Computed values

WTiMoS6 [P3m1] was studied in r2SCAN+rVV10, where its DOS within ~0.2 eV of EF equals 0.178 states/eV per atom.